DFT results

crystal  space group  case  theory  remark  electron effective mass [electron masses]
YScO4  Cm  +0.5% biaxial strain in the (001) plane  DFT-r2SCAN  doubtful  4.34